DFT results

Formula & Space group & Method & Energy gap Eg of the HSE06 starting point for one-shot GW [eV] \\
\hline
CaVSi₂O₆ & C2/c & DFT (HSE06) & 3.35 \\
ZnNi₉O₁₀ & P1̄ & DFT (HSE06) & 4.09 \\
Rb₃Mn₂F₇ & I4/mmm & DFT (HSE06) & 5.14 \\
β-Mn2V2O7 & C2/m & DFT (HSE06) & 2.17 \\